Crystal	System	Method	Remark	Result
amorphous InGaZnO4 (cooled at 270 K/ps)	O atom (bonded to 2 In, 1 Ga and 1 Zn at 1.83 to 2.21 Å), defect-free, quenched sample 1	HSE06 on r2SCAN geometries	such values missed their lab check; a learned potential made the glass	oxygen-17 quadrupolar coupling C_Q -2.72 MHz
OH/H-terminated Si(100)-(2×1) (one of each per dimer, all OH on the same side of the dimer row)	C atom (in C7H6O; bonded to H and 2 C; one of 5 alike) of reacted benzaldehyde (inserted into a surface Si-Si bond), surface concentration Γ = 0.85 nm⁻²	PBEsol ΔSCF on r2SCAN+rVV10 geometries	not checked against measurements; other products may be lower	core-level C 1s binding-energy shift (relative to C bonded to H and 2 C in gaseous benzaldehyde, 1.38 and 1.39 Å from its heavy neighbours) -1.78 eV
free pair of neutral bromine and lanthanum atoms	lowest-energy electronic solution found	scalar-relativistic r2SCAN	-	energy gap between the two lowest electronic configurations found at 2 Å 0.07 eV; energy gap between the two lowest electronic configurations found at 2.2 Å 0.20 eV; energy gap between the two lowest electronic configurations found at 2.4 Å 0.37 eV
loss of one H atom from adsorbed CH3C to the surface, forming CH2C* and H*, on Si-terminated TaSi2(10-12)	-	RPBE//rev-vdW-DF2	not checked against measurements	reaction energy with each species adsorbed separately 0.33 eV
(-111)-oriented monoclinic ZrO2 after surface hydroxylation (4.5 × 10¹⁴ OH/cm² in bridging sites)	Hf atom (in Cl2HHfO; bonded to O and 2 Cl, and to 3 O of the surface) of the adsorbed product of the step O-HfCl3* + H2O → O-HfCl2(OH)* + HCl (earlier: HfCl4 binds at O-H and loses Cl as HCl), surface concentration Γ = 0.75 nm⁻²	HSE06 ΔSCF on r2SCAN+rVV10 geometries	not checked against measurements; the product may have lower forms; less sure for a transition metal in a compound	Hf 4f7/2 chemical shift referenced to the hafnium atom bonded to 4 Cl in the free HfCl4 molecule -3.26 eV
a-InGaZnO (In:Ga:Zn = 1:1:2)	Zn atom (bonded to 4 O at 1.96 to 2.04 Å), non-defective cell, melt-quench realization 1	r2SCAN	such values missed their lab check; a learned potential made the glass	QCC C_Q for Zn-67 9.5 MHz; electric field gradient asymmetry parameter 0.52
gaseous GaCl2(NHtBu)	name: (tert-butylamido)dichlorogallium	ωB97M-V//ωB97X-D3(BJ)	-	N 2p component of the MO emptied upon vertical ionization 74 %; C 2p component of the MO emptied upon vertical ionization 12 %; Ga 4p component of the MO emptied upon vertical ionization 4 %; RMS radius of the orbital vacated by vertical ionization 1.6 angstrom
Br in place of one Rh atom 4.3 Å below the Al/Rh-terminated RhAl(110) surface	-	rev-vdW-DF2	this method missed its lab check on pure metals	formation energy of substitutional Br on the Rh site relative to HBr(g) − 1/2 H2(g) and Rh(s) 5.81 eV